| crystal | symmetry | case | theory | remark | result |
|---|---|---|---|---|---|
| MgNi | No. 194 | neutral Mg antisite on the Ni site, supercell of 36 atoms | r²SCAN | - | avg. 1NN radial relaxation around the defect (+ outward, − inward) 0.082 Å; maximum atomic displacement in the host lattice 0.142 Å |
| YAlCO | No. 166 | As atom occupying a C lattice site, substitution level 1/8 | optB86b-vdW | - | calculated largest energy gap near the Fermi level 0.412 eV; calculated energy gap between occupied and unoccupied states 0.000 eV |
| In4AlN3P2 (11-20) | No. 160 | 5.5 Å thick layer | PBEsol | - | calculated band gap 0.39 eV |
| Co5Pd3 | No. 139 | neutral Pd vacancy defect (next to 10 Co and 2 Pd), supercell of 32 atoms | PBEsol | - | electronic density of states near the Fermi level (within about 0.4 eV) 1.165 states/eV per atom; spin polarisation near the Fermi level -72.36 %; total magnetic moment per cell 39.68 Bohr magnetons; maximum local spin moment 1.882 Bohr magnetons |
| MgCdTe2 | No. 31 | neutral Mg vacancy defect, supercell of 32 atoms | HSE06 | doubtful: the run may have ended in a false, metastable or unconverged electronic or spin state | calculated energy gap between occupied and unoccupied states 0.000 eV |
| Sc2AgGa | No. 123 | neutral Ga vacancy defect, 32-atom host supercell, chemical potentials taken from the elemental phases | HSE06 | doubtful: it includes the strain energy of another functional's geometry | formation energy E_f 1.94 eV |
| Ni7Cu3 | No. 12 | - | r²SCAN | - | mean atomic volume 10.7 Å3/atom |
| Ir3NiSi2 | No. 115 | Ge atom occupying a Si lattice site, substitution level 1/8 | r²SCAN | - | lattice constant a 3.926 Å; lattice parameter c 5.565 Å; ⟨d⟩ from the doped site to its 8 NNs 2.447 Å; volume change per atom 0.905 % |
| α-V2O5 | - | Pb atom occupying a vanadium lattice site, substitution level 1/8 | r2SCAN+rVV10 | - | total magnetic moment per cell 1 Bohr magnetons; maximum local spin moment 0.860 Bohr magnetons |
| Hf2NbVN4 | No. 8 | - | PET-OMat-S (machine-learned potential) | - | lowest Γ-point phonon frequency excluding acoustic modes (imaginary reported as negative) 120.3 cm^-1 |
| Mo3N2 | No. 166 | - | PBEsol | - | mean atomic volume 11.0 Å3/atom |
| Ca8Y (001) | No. 139 | 5.4 Å thick layer | r²SCAN | - | calculated band gap 0.00 eV |